N on O's site near the interface of amorphous SiO2 on amorphous InGaZnO4, 6.5 Å into the amorphous InGaZnO4 from interface 1 by r2SCAN (remark: one site in one model; a metastable level in HSE06; the glass itself may hold the carrier; includes a wider rearrangement of the stack; its depth differs with its charge; the same calculation in HSE06 missed its lab check) => transition level above valence band of amorphous InGaZnO4 (+2/+1) 1.47 eV, transition level above valence band of amorphous InGaZnO4 (+1/0) 1.03 eV